Task: estimate the HSE06 result for a S-for-Se substitution (6-fold site) in Y4Se3O2 (space group C2/m) (site fraction 1/9).
Answer: substitution energy -0.57 eV

Q: What does r²SCAN-L give for a Hf-for-Sc substitution in ScTa2Al4 (space group I4/mmm) (site fraction 1/4)?
A: The density of states within about 0.4 eV of the Fermi level is 0.429 states/eV per atom.